DFT results

We ran HSE06 on Re on Si's site in zinc-blende SiGe (F-43m) (an ordered alloy, net spin 1 μB at charge 0 and 0 μB at charge -1) and found that its (0/-1) thermodynamic transition level above the valence band edge is 0.45 eV and its (0/-1) thermodynamic transition level below the conduction band edge is 0.65 eV.

When one I atom filling a single Si vacancy 3.0 Å beneath the Co/Si-terminated (100) facet of CoSi is calculated with BEEF-vdW on rescaled rev-vdW-DF2 geometries (remark: the same calculation in rev-vdW-DF2 missed its lab check on pure metals; the clean slab may be magnetic), the substitution energy of I for Si (I referenced to gas-phase HI minus ½ H$_{2}$, Si to solid Si) is 5.18 eV.

When *SiH$_{3}$ → *SiH$_{2}$ + *H on CoSi$_{2}$(111) (Si-terminated) is calculated with RPBE//rev-vdW-DF2, the forward activation barrier from the adsorbed reactant is 0.31 eV.

We ran scalar-relativistic r²SCAN on an isolated pair of neutral K atoms (lowest electronic state found) and found that its ε$_{HOMO}$(R = 0.2 Å) is -4.77 eV, its ε$_{HOMO}$(R = 0.25 Å) is -3.81 eV, its ε$_{HOMO}$(R = 0.3 Å) is -3.08 eV, its ε$_{HOMO}$(R = 0.35 Å) is -1.75 eV, its ε$_{HOMO}$(R = 0.4 Å) is -2.17 eV and its ε$_{HOMO}$(R = 0.45 Å) is -2.66 eV.